Crystal; Space group; Theory; VRH shear modulus G [GPa]; Modulus of elasticity (Hill average) [GPa]; Poisson's ratio from the Hill-averaged bulk and shear moduli; Longitudinal acoustic velocity (polycrystalline average) [km s⁻¹]; Polycrystalline transverse sound velocity [km s⁻¹]; ΘD (elastic) [K]
CoPt3Ni3; Imm2; PET-OMat-S (machine-learned potential); 82.63; 218.8; 0.324; 4.616; 2.355; 333.6